DFT results

With r2SCAN, we obtain for the Σ43 (335)[1-10] symmetric tilt grain boundary in fcc Ag (remark: a lower structure may exist; may depend on the cell's size) a shortest silver-silver distance of 2.73 Å.